crystal	space group	case	method	remark	result
(101)-oriented Mg₅Ag₄Cu surface	P4/mmm, no. 123	d_slab = 12.6 Å	HSE06	doubtful	density of states within about 0.2 eV of the Fermi level 0.267 states/eV per atom
Li₂TeCl₆	P3̄1m, no. 162	two-dimensional crystal, 2-layer slab	rVV10	-	hole mass (harmonic mean over directions) 7.072 m_e